Relaxed structures from a DFT study of the reaction Si3H8* → SiH3SiH2SiH2* + H* on Ni/Si-terminated NiSi(111) precovered with 8.6 CO per nm²

They can include metastable forms and reference structures, such as a clean host or a free molecule. Learned potentials proposed many of the starting structures, and made any amorphous part.

A slab (C10Ni42O10Si48), relaxed in rev-vdW-DF2 with the first 51 atoms held:
110
Lattice="12.2077 0 0 -3.6401 9.4845 0 0 0 27.5" pbc="T T F"
Si 10.925 0.632 6
Si 5.643 3.794 6
Si 0.36 6.955 6
Ni 10.224 2.833 6.214
Ni 4.942 5.995 6.214
Ni -0.341 9.156 6.214
Si 5.426 0.475 6.349
Si 0.144 3.637 6.349
Si 7.069 6.798 6.349
Si 1.746 1.488 6.425
Si 8.671 4.65 6.425
Si 3.389 7.811 6.425
Ni 3.874 2.291 6.56
Ni -1.409 5.453 6.56
Ni 5.516 8.614 6.56
Si 8.455 1.331 6.774
Si 3.172 4.492 6.774
Si -2.11 7.654 6.774
Ni 6.365 2.25 7.511
Ni 1.083 5.412 7.511
Ni 8.008 8.573 7.511
Ni -0.119 1.743 7.78
Ni 6.806 4.905 7.78
Ni 1.523 8.066 7.78
Si 9.998 2.662 8.517
Si 4.716 5.824 8.517
Si -0.567 8.985 8.517
Ni 2.372 1.702 8.731
Ni 9.297 4.863 8.731
Ni 4.015 8.025 8.731
Si 6.102 0.357 8.942
Si 4.499 2.505 8.866
Si 0.82 3.518 8.942
Si -0.783 5.667 8.866
Si 7.745 6.68 8.942
Si 6.142 8.828 8.866
Ni 8.229 1.16 9.077
Ni 2.947 4.321 9.077
Ni -2.336 7.483 9.077
Si 0.603 0.2 9.291
Si 7.528 3.361 9.291
Si 2.246 6.522 9.291
Ni 10.721 1.119 10.028
Ni 5.438 4.28 10.028
Ni 0.156 7.441 10.028
Ni 4.236 0.612 10.296
Ni -1.046 3.773 10.296
Ni 5.879 6.934 10.296
Si 2.147 1.531 11.033
Si 9.072 4.692 11.033
Si 3.789 7.854 11.033
Ni 6.725 0.555 11.173
Ni 1.429 3.736 11.315
Ni 8.323 6.909 11.273
Si -1.732 7.706 11.331
Si 8.852 1.357 11.404
Si 3.579 4.53 11.371
Si -0.073 5.566 11.412
Si 5.237 2.36 11.494
Si 6.802 8.714 11.522
Ni 0.363 0.032 11.617
Ni 7.32 3.163 11.582
Ni 2.029 6.333 11.612
Si 1.34 8.564 11.838
Si -0.36 2.245 11.869
Si 6.616 5.39 11.853
Ni 4.535 6.304 12.547
Ni 9.738 3.155 12.598
Ni -1.956 5.795 12.616
Ni -0.832 9.427 12.557
Ni 3.327 2.575 12.677
Ni 4.946 8.946 12.86
Si 6.538 0.374 13.496
Si 1.361 3.444 13.7
Si 8.071 6.716 13.655
Ni 0.56 5.754 13.814
Si 2.645 6.86 13.838
Si 0.99 0.601 13.868
Si 9.523 1.207 13.944
Si 7.787 3.543 13.889
Si 4.231 4.425 13.857
Si -1.051 7.51 13.874
Ni 7.501 8.983 13.874
Ni 5.617 2.539 14.042
Ni 6.335 5.306 14.214
Ni 1.021 8.491 14.199
Si 3.753 1.121 14.307
Ni -0.604 2.273 14.267
Si -1.447 4.409 14.257
C 9.71 6.452 14.516
Si 4.834 7.453 14.661
C 2.705 4.056 15.067
C 8.49 2.228 15.266
O 9.96 5.386 15.428
C 2.253 0.907 15.535
C 0.519 5.682 15.602
C 7.598 8.67 15.628
C 5.519 2.418 15.838
C 6.467 5.409 16.002
C 1.226 8.58 15.981
C -0.618 2.353 16.068
O 2.745 3.904 16.262
O 8.433 2.223 16.461
O 1.991 0.867 16.69
O 0.518 5.653 16.751
O 7.74 8.486 16.754
O 5.5 2.342 16.984
O 6.632 5.444 17.136
O 1.41 8.658 17.11
O -0.641 2.441 17.209
